Simulation summary

Th6CuGe2 (space group I4/mcm)
functional: r2SCAN meta-GGA
energy of formation: -0.41 eV/atom